1. Cr3Al4 [I4/mmm]: r2SCAN minimum Cr–Cr interatomic distance 2.52 angstrom, Cr–Al nearest-neighbor distance 2.59 angstrom
2. C8H8Cl2CuNO2 [P-1]: r2SCAN+rVV10 H–O nearest-neighbor distance 1.02 angstrom, N–H nearest-neighbor distance 1.03 angstrom, H–C nearest-neighbor distance 1.08 angstrom, C–O nearest-neighbor distance 1.23 angstrom, N–C nearest-neighbor distance 1.34 angstrom, Cu–C nearest-neighbor distance 2.03 angstrom
3. Ca2Au2Ga3 [No. 12]: r2SCAN reflectance at 450 nm 64 %, reflectance at 550 nm 61 %, reflectance at 633 nm 67 %, reflectance at 650 nm 66 %
4. BaRhGa [No. 198]: r2SCAN heat of formation -0.6 eV atom⁻¹
5. YAg [Pm-3m]: r2SCAN Y–Ag nearest-neighbor distance 3.14 angstrom
6. TlCeS2 [No. 166]: r2SCAN+rVV10 per-atom electron population of the occupied Tl(6s) states 1.9, normalized first moment of the occupied Tl 6s projected density of states about the VBM -5.29 eV, per-atom electron population of the occupied Tl(6p) states 0.9, per-atom electron population of the occupied Ce(5d) states 1.7, per-atom electron population of the occupied Ce(4f) states 1.2, normalized first moment of the occupied Ce 4f projected density of states about the VBM -0.32 eV
7. Cs6PbF8 [No. 148]: r2SCAN Pb–F nearest-neighbor distance 2.47 angstrom, Cs–F nearest-neighbor distance 2.97 angstrom
8. V3RuIr2 [P4/mmm]: r2SCAN density of states at the Fermi energy including spin-orbit interaction 0.84 per eV per atom, cohesive energy including spin-orbit coupling 5.89 eV atom⁻¹
9. Na2MnTe2 [No. 72]: r2SCAN+rVV10 c-axis hole mass mh,c 1.5 m0, effective mass of holes in the b direction 2.5 m0, a-axis hole effective mass 6.7 m0
10. BaPt2In2 [I4/mmm]: r2SCAN resistivity–mean free path product along the worst axis 20.0 ×10⁻¹⁶ Ω m²
11. Hf2Fe3Ge [No. 166]: r2SCAN (remark: metallic, and in good metals electrons carry most of the heat) Pugh's ratio B/G 1.56, compressional wave velocity 5.08 km/s, sound velocity vT (shear mode) 2.99 km/s, vm 3.31 km/s, θ_Debye 404 K, lower limit of lattice thermal conductivity 1.0 W/m-K
12. CaLaGa3 [No. 63]: r2SCAN elastic stiffness C44 47.4 GPa, elastic stiffness C55 48.1 GPa, elastic stiffness C66 37.9 GPa
13. Li2PaWO6 [P-1]: HSE06 calculated bandgap energy 1.1 eV
14. TlBa4SbO8 [Cmmm]: r2SCAN shifted to the HSE06 gap refractive index along the a axis at 589 nm 2.00, refractive index at 589 nm for light polarized along b 2.10, index of refraction for c-polarized light (589 nm) 2.00
15. K3InPa2Te6 [No. 12]: r2SCAN+rVV10 me* along b 7.6 m0, effective electron mass at 11° to the ab-plane normal 16 m0
16. BiScTeO6 [No. 163]: r2SCAN shifted to the HSE06 gap + SOC refractive index in the long-wavelength limit 2.15, ε∞ 4.61, refractive index at a wavelength of 589 nm 2.23, birefringence in the long-wavelength limit 0.035, Δn(589 nm) 0.030, Abbe number Vd 18